Computed values

Crystal, Case, Theory, Remark, Result
gas-phase reaction Hf(OEt)4 → HfH(OEt)3 + MeCHO, -, transition-state theory on PBE0-D3(BJ)//ωB97M-V, not checked against measurements; the saddle lies below the separated products, "log10 of the first-order rate coefficient at the high-pressure limit, in s⁻¹, at 200 °C -10.7; log10 of the first-order rate coefficient at the high-pressure limit, in s⁻¹, at 300 °C -6.6; log10 of the first-order rate coefficient at the high-pressure limit, in s⁻¹, at 400 °C -3.7"
As vacancy close to the interface between Al2O3 and the cation-terminated (001) surface of In0.5Ga0.5As, "Al2O3 on the lower cation-terminated (001) side of In0.5Ga0.5As, interface 2, site 7.9 Å into the In0.5Ga0.5As with a coordination shell of 2 Ga and 2 In", DFT-r2SCAN, one site in one model; the same calculation in HSE06 missed its lab check, "Hubbard U of the defect level, U_eff, with q = +2 as the middle charge state -0.48 eV; Hubbard U of the defect level, U_eff, with q = +1 as the middle charge state 1.28 eV; Hubbard U of the defect level, U_eff, with q = 0 as the middle charge state -0.07 eV"